CuHg2GaSe4 (I-4); ωB97X; volume: 25.7 Å³ per atom
AlBaO8P2 (P-3m1); DFT (r2SCAN); volume: 13.5 Å³ per atom
PdW8 (I4/mmm); DFT (r2SCAN); volume: 15.9 Å³ per atom
AgAl2AuTi2 (P-6m2); PET-OMAD-S (machine-learned potential); formation energy: -0.36 eV per atom
BrI7O2Te2 (P1); DD-r2SCANH; calculated band gap: 2.34 eV
Hg4SSe2Te (P4/mmm); PET-OMat-S (machine-learned potential); elastic constant C44: 16.33 GPa; Poisson's ratio (Hill average): 0.335; longitudinal speed of sound in a polycrystal: 2.783 km/s; transverse speed of sound in a polycrystal: 1.387 km/s; elastic Debye temperature: 157.8 K
GeLi4Pd4 (I4/mmm); PET-OMat-S (machine-learned potential); lowest optical phonon at the zone centre (negative if imaginary): 84.76 cm⁻¹
CuRuTi (I4mm); DFT (r2SCAN); density of states within about 0.2 eV of the Fermi level: 0.838 states/eV per atom; mean Fermi velocity: 2.560 10⁵ m/s; Drude plasma energy (mean over directions): 3.906 eV; Drude plasma energy (in the basal plane): 3.250 eV; Drude plasma energy (along c): 4.965 eV; resistivity times mean free path, ρλ (mean over directions): 10.57 10⁻¹⁶ Ω m²
C4CaS4 (I4_1/amd); r2SCAN+D3(BJ); lowest optical phonon at the zone centre (negative if imaginary): -54.78 cm⁻¹; mean electronic relative permittivity: 5.218; long-wavelength refractive index (mean over directions): 2.284
cubic perovskite CsCaBr3 (Pm-3m), +0.5% uniaxial strain along [001]; DFT (r2SCAN); volume: 37.4 Å³ per atom
Cu3Ru (Cmmm); PET-MAD-S 1.6 (machine-learned potential) (remark: without LO-TO splitting); highest zone-center phonon frequency: 258 cm⁻¹
CIrNPtSr2 (F222); MACE-MPA-0 (machine-learned potential); elastic Debye temperature: 247.4 K
AlAs3Ga3P (Pmm2), +0.5% biaxial strain in the (001) plane; SevenNet-0 (machine-learned potential); energy relative to the unstrained cell: 0.338 meV/atom; mean in-plane stress, positive in tension: 0.470 GPa
LuZr3 (P4/mmm); PET-OMat-S (machine-learned potential); elastic constant C44: 35.26 GPa; Poisson's ratio (Hill average): 0.345; longitudinal speed of sound in a polycrystal: 3.615 km/s; transverse speed of sound in a polycrystal: 1.758 km/s; elastic Debye temperature: 202.5 K
GaHI (Immm); DFT (r2SCAN) (remark: without LO-TO splitting); highest zone-center phonon frequency: 4391 cm⁻¹
Cl2I4K2Sn (C2/m); rev-vdW-DF2; volume: 37.0 Å³ per atom
AuCoS2 (P63/mmc); r2SCAN+rVV10; hole mass (harmonic mean over directions): 0.838 m_e
Ca2O3Sr (P-3m1); rigid-ion Morse (force field); elastic constant C44: 76.60 GPa; Poisson's ratio (Hill average): 0.269; longitudinal speed of sound in a polycrystal: 6.605 km/s; transverse speed of sound in a polycrystal: 3.714 km/s; elastic Debye temperature: 502.9 K
BBa2IN2 (R-3m); Hartree-Fock; calculated smallest direct gap: 10.28 eV
Cd3Pt (C2/m); r2SCAN+SOC; volume: 18.7 Å³ per atom
HNTi (F-43m); RPA@r2SCAN; formation energy: -0.80 eV per atom
CdCu2Se4Si (Pmn2_1), +2.25% shear strain between [100] and [001]; DFT (r2SCAN); energy relative to the unstrained cell: 0.802 meV/atom; shear stress: 0.510 GPa
KFeF6 (R-3m); B3LYP; lowest optical phonon at the zone centre (negative if imaginary): 13.62 cm⁻¹
Al2GaMoSc2 (C2/m), +1.8% shear strain between [010] and [100]; PET-OMAD-S (machine-learned potential); lowest optical phonon at the zone centre (negative if imaginary): 99.71 cm⁻¹